Simulation summary

At the Tersoff (force field) level, trigonal SiGe in P3m1, No. 156 (uniaxial ε_[1-100] = -1.5%, ε_⊥ = 0) shows an E_strained − E_unstrained of 2.527 meV/atom and a uniaxial stress (+ tensile, − compressive) of -2.551 GPa.

According to PET-OMat-S (machine-learned potential), hexagonal NbCo3Li2O8 in P6_3mc, No. 186 (+1.2% [11-20] uniaxial strain) has an E_strained − E_unstrained of 0.897 meV/atom and a uniaxial stress (+ tensile, − compressive) of 2.456 GPa.

According to SevenNet-0+D3(BJ) (machine-learned potential), orthorhombic BC2N in Pmm2, No. 25 (-2.25% biaxial strain parallel to (100)) has an E_strained − E_unstrained of 16.64 meV/atom and a mean in-plane normal stress in the tension-positive convention of -21.13 GPa.

According to DFT (PBE), orthorhombic Al4PAs2Sb in Pmm2, No. 25 (+2.4% [100] uniaxial strain) has an E_strained − E_unstrained of 4.174 meV/atom and a uniaxial stress (+ tensile, − compressive) of 2.283 GPa.

According to PET-OMat-S+D3(BJ) (machine-learned potential), a two-dimensional structure of Zr2S3Se (strained +0.8% along both in-plane axes) has an E_strained − E_unstrained of 1.476 meV/atom and a mean in-plane 2D stress (positive = tensile) of 0.797 N/m.

According to r2SCAN meta-GGA, rhombohedral ScLaB2O6 in R-3, No. 148 (uniaxial ε_[11-20] = +1.5%, ε_⊥ = 0) has an E_strained − E_unstrained of 1.947 meV/atom and a uniaxial stress (+ tensile, − compressive) of 4.030 GPa.

According to DFT (PBEsol), α-elemental boron in R-3m, No. 166 (+1.5% [1-100] uniaxial strain) has an E_strained − E_unstrained of 1.790 meV/atom and a uniaxial stress (+ tensile, − compressive) of 6.458 GPa.

At the PET-OMat-S (machine-learned potential) level, tetragonal MoWO6 in P4/n, No. 85 (-2.25% [100] uniaxial strain) shows an E_strained − E_unstrained of 3.168 meV/atom and a uniaxial stress (+ tensile, − compressive) of -3.237 GPa.

According to vdW-DF-cx, Cs2CuF6 in Fm-3m (-3% uniaxial strain along [111]) (remark: doubtful) has an E_strained − E_unstrained of 10.31 meV/atom and a uniaxial stress (+ tensile, − compressive) of -0.629 GPa.

According to SevenNet-l3i5 (machine-learned potential), tetragonal TiZr2HfO8 in P-42m, No. 111 (-1.5% [001] uniaxial strain) has an E_strained − E_unstrained of 2.196 meV/atom and a uniaxial stress (+ tensile, − compressive) of -4.200 GPa.

At the PET-OMAD-S+D3(BJ) (machine-learned potential) level, trigonal Ga3InSe3S in P3m1, No. 156 (ε_biax = +2% in the (0001) plane, all other strains zero) shows an E_strained − E_unstrained of 6.779 meV/atom and a mean in-plane normal stress in the tension-positive convention of 2.248 GPa.

According to PET-OMat-S (machine-learned potential), monoclinic Mo2W3 in C2/m, No. 12 (ε_biax = +1.6% in the (001) plane, all other strains zero) has an E_strained − E_unstrained of 15.76 meV/atom and a mean in-plane normal stress in the tension-positive convention of 9.495 GPa.